Calculated properties

neutral OV in zinc-blende SiC at a lattice strain of (+0.4, +0.4, 0)% / r²SCAN / Stark difference dipole along z: -1.59 D
NV⁻ (diamond host, strain (−0.8, −0.8, −0.4)%) / ΔSCF r²SCAN with Berry-phase dipoles / Stark difference dipole along z: 2.32 D